Simulation summary

Within r²SCAN on HSE06 geometries, a Li dopant on an Al site next to a S dopant on a N site in w-AlN (charge 0, spin 1/2, about Cs symmetry, nucleus: Al with 4 N at 1.87 to 1.90 Å, 1.9 Å from the atom with the most spin, mean of 2 alike) is found to have a quadrupole coupling eQVzz/h of ²⁷Al of 5.20 MHz and a net spin on the atom (in its Voronoi cell) of -0.004 electrons.